DFT results

With HSE06 + one-dimensional multiphonon theory, we obtain for Se on O's site in monoclinic HfO2 (P21/c) (on the O site with 4 Hf neighbours at a mean 2.20 Å, net spin 0 μB at charge +4 and 1 μB at charge +3, in a metastable form at charge +3) (remark: it has rearranged away from the named sites; one charge is never the lowest (negative U); the host also self-traps holes; the repulsion is overstated; depends on where the coupling is taken; such values missed their lab check badly, and real capture can be far faster) a direct multiphonon capture cross-section at 300 K (hole capture at charge +3) of 1.1e-22 cm², a direct multiphonon capture cross-section at 450 K (hole capture at charge +3) of 1.3e-21 cm², a direct multiphonon capture coefficient at 300 K (hole capture at charge +3) of 7e-16 cm³/s and an activation energy of the capture cross-section near 300 K (hole capture at charge +3) of 0.17 eV.